DFT results

PBEsol run on single Ti adatom on a pseudomorphic Ti monolayer on Ta(110) (remark: functionals disagree on its spin; the added element's arrangement is assumed) finished: shortest interatomic distance to Ti at the equilibrium adsorption site (lowest in energy) = 2.12 angstrom, adatom z coordinate at its ground-state site, with the clean surface's topmost atom at z = 0 = 1.85 angstrom, QTAIM (Bader) charge at the minimum-energy site = -0.12 e, adatom local spin magnetic moment, magnitude, by Hirshfeld analysis at the energetically most favourable site = 0.42 μB
PBEsol run on a single Ir adatom on Ti(0001) under 1.5% of biaxial compression (remark: the program warned about an electronic state) finished: shortest interatomic distance to Ti at the equilibrium adsorption site (lowest in energy) = 2.36 angstrom, adatom z coordinate at its ground-state site, with the clean surface's topmost atom at z = 0 = 1.61 angstrom, adatom local spin magnetic moment, magnitude, by Hirshfeld analysis at the energetically most favourable site = 0.00 μB
rev-vdW-DF2 run on a single Rh adatom on bare TiN(111), ending in Ti finished: shortest interatomic distance to Ti at the equilibrium adsorption site (lowest in energy) = 2.44 angstrom, adatom z coordinate at its ground-state site, with the clean surface's topmost atom at z = 0 = 1.82 angstrom, QTAIM (Bader) charge at the minimum-energy site = -1.09 e, adatom local spin magnetic moment, magnitude, by Hirshfeld analysis at the energetically most favourable site = 0.04 μB